Calculated properties

transition-state theory on ωB97M-V//r2SCAN+rVV10 with a CCSD(T) cluster correction run on hydrogen-passivated silicon (001) 2×1 surface at −3.0% strain parallel to the surface, reaction Si2H6(g) + H* → SiH3* + SiH4(g) (exchange with a surface group; the molecule's Si atom gives one of its own H atoms to the leaving group, and takes the surface's) at a surface Si atom, 2.22 nm² surface cell (remark: not checked against measurements) finished: base-10 logarithm of the rate constant (s⁻¹) at 800 °C, with the adsorbed state as the initial state = 3.7, base-10 logarithm of the rate constant (s⁻¹) at 1000 °C, with the adsorbed state as the initial state = 5.1
transition-state theory on HSE06-D3(BJ)//r2SCAN+rVV10 run on α-cristobalite SiO2(101) with 4.9 single silanols per nm², reaction O-MoCl3(OH)* + H2O → O-MoCl2(OH)2* + HCl (co-reactant's ligand exchange; following O-H* + MoCl5 → O-MoCl4* + HCl and then O-MoCl4* + H2O → O-MoCl3(OH)* + HCl; the grafted Mo is bonded to one O of the surface), 1.63 nm² cell (remark: r2SCAN+rVV10 missed its lab check on barriers; the products lie above the transition state) finished: base-10 logarithm of the rate constant (s⁻¹) at 400 °C, with the adsorbed state as the initial state = 5.6
transition-state theory on RPBE//r2SCAN+rVV10 run on clean Si(001)-2×1, reaction PH3(g) → PH2* + H* (dissociative adsorption) at neighbouring atoms of two dimers in one row (bare Ge and bare Ge), 2.36 nm² cell (remark: r2SCAN+rVV10 missed its lab check on barriers; a higher saddle may lie on the way; the adsorbed state is at another site; the path was followed in a higher electronic state) finished: base-10 logarithm of the rate constant (s⁻¹) at 400 °C, with the adsorbed state as the initial state = 4.9, base-10 logarithm of the rate constant (s⁻¹) at 600 °C, with the adsorbed state as the initial state = 6.6, base-10 logarithm of the rate constant (s⁻¹) at 800 °C, with the adsorbed state as the initial state = 7.7, base-10 logarithm of the rate constant (s⁻¹) at 1000 °C, with the adsorbed state as the initial state = 8.5
transition-state theory on HSE06-D3(BJ)//r2SCAN+rVV10 run on amorphous InGaZnO4 with 6.9 OH groups per square nanometer, reaction O-H* + O-ZnEt* → (O)2Zn* + C2H6 (later ligand exchange; following O-H* + ZnEt2 → O-ZnEt* + C2H6; the grafted Zn is bonded to two O of the surface), 1.16 nm² surface cell (remark: r2SCAN+rVV10 missed its lab check on barriers; a higher saddle may lie on the way; may be largely strain; one patch of a glass that a learned potential made) finished: log10 of k in 1/s for the activated step at a temperature of 100 °C = -9.9, log10 of k in 1/s for the activated step at a temperature of 200 °C = -5.1, log10 of k in 1/s for the activated step at a temperature of 300 °C = -2.0, log10 of k in 1/s for the activated step at a temperature of 400 °C = 0.2